First-principles data

We ran PET-OMat-S (machine-learned potential) on Ir$_{\mathrm{Mg}}$ in cubic magnesium dioxide (1 of 8 replaced) and found that its substitution energy is 4.9 eV. We ran BEEF-vdW on neutral Vac$_{\mathrm{Y}}$ in Y$_{2}$NiAl$_{8}$ [P4/mmm, no. 123] (simulation box of 33 atoms) and found that its density of states within about 0.4 eV of the Fermi level is 0.320 states/eV per atom. We ran TM on LaTa$_{2}$Ru$_{3}$ [P4/mmm, no. 123] (remark: doubtful: it includes the strain energy of another functional's geometry) and found that its formation energy is -0.3 eV per atom. We ran PBEsol+DMFT on neutral Ti$_{\mathrm{Nb}}$ in TiNbF$_{6}$ [Fm$\bar{3}$m, no. 225] (simulation box of 32 atoms) and found that its largest lasting moment of a d shell in the paramagnet is 1.883 μB and its largest instantaneous moment of a d shell is 2.044 μB. When the (100) HgZn$_{4}$S$_{3}$Se$_{2}$ surface [Imm2, no. 44] (thickness t = 7.9 Å) is calculated with HISS+SOC, the ionization energy is 6.6 eV. When a (001) surface slab of RhSb (~10 Å thick, outermost Sb replaced by As) is calculated with LDA, the work function is 5.1 eV. We ran HSE06 on I$_{\mathrm{Te}}$ in CuGa$_{2}$Te$_{4}$ [P$\bar{4}$2m, no. 111] (1 of 16 replaced) and found that its density of states within about 0.4 eV of the Fermi level is 0.370 states/eV per atom. We ran evGW@r2SCAN on Bi$_{\mathrm{Si}}$ in Li$_{4}$Ca$_{2}$MgSi$_{2}$N$_{6}$ [C2/m, no. 12] (1 of 4 replaced) (remark: doubtful) and found that its calculated widest gap near the Fermi level is 2.125 eV. When the (110) Sn$_{2}$SSe$_{2}$Te surface [Imm2, no. 44] (thickness t = 5.4 Å) is calculated with GGA-PBEsol, the mean distance to the nearest neighbour is 2.620 Å, the distance between the film's outermost nuclei is 3.332 Å and the shortest distance between two atoms is 2.490 Å. We ran r²SCAN on neutral Vac$_{\mathrm{Y}}$ in Ca$_{3}$YPt$_{4}$ [I4/mmm, no. 139] (simulation box of 32 atoms) and found that its density of states within about 0.4 eV of the Fermi level is 0.260 states/eV per atom. When neutral C$_{\mathrm{i}}$ in MgWRh$_{6}$ [P4/mmm, no. 123] (pure-element reservoirs, 32-atom supercell) is calculated with GGA-PBEsol, the formation energy is -0.4 eV. When the (110) BaSr$_{4}$Ca$_{8}$ surface [C2/m, no. 12] (thickness t = 10.3 Å) is calculated with HSE12, the density of states within about 0.2 eV of the Fermi level is 0.949 states/eV per atom. When Cl$_{\mathrm{Se}}$ in SnSSe [P6$_{3}$mc, no. 186] (25% Cl doping) is calculated with LDA (remark: doubtful), the net spin moment of the cell is 0.002 μB and the largest spin moment on one atom is 0.000 μB. When Cd2Al7GeAs8S2 [Cm] (far pair) is calculated with LDA (remark: doubtful), the net spin moment of the cell is 0.159 μB and the largest spin moment on one atom is 0.040 μB. When Mg$_{\mathrm{Sr}}$ in BaSrRhGe [R3m, no. 160] (1 of 7 replaced) is calculated with r²SCAN, the density of states within about 0.4 eV of the Fermi level is 0.859 states/eV per atom. We ran GGA-PBEsol on the (110) L21 NbCo$_{2}$Al surface (thickness t = 8.3 Å) and found that its work function is 4.5 eV.